crystal	symmetry	system	functional	remark	density of states within about 0.4 eV of the Fermi energy [states/eV per atom]
SnYb2Ge2	P4/mbm	neutral germanium antisite on the tin site (Ge_Sn), 30-atom supercell	GGA-PBEsol	doubtful: the average over energy may be far from the value at the Fermi level itself, and can even change the other way	4.203